Computed values

crystal; symmetry; functional; result
Ag2AcBS4; I-42m, No. 121; DFT (r2SCAN); formation energy -1.02 eV per atom
Lu3Ni2TaO9; P2_1/c, No. 14; r²SCAN+U; formation energy -3.05 eV per atom
LuOI; P4/nmm, No. 129; hybrid DFT (HSE06); calculated smallest direct gap 4.60 eV
BaAgP7; P-1; DFT (r2SCAN); calculated bandgap energy 1.90 eV